| Formula | Space group | Case | Functional | Total spin population on the Ge atoms [electrons] | Total spin population on the Hf atoms [electrons] | Total spin population on the N atoms [electrons] | Total spin population on the O atoms [electrons] |
|---|---|---|---|---|---|---|---|
| α-quartz GeO2 | P3121 | Hf-N pair (Hf_Ge–N_O), charge state +1, total spin 1, approximate point group C1 | DD-PBE0 on HSE06 geometries | 0.00 | -0.02 | 1.89 | 0.13 |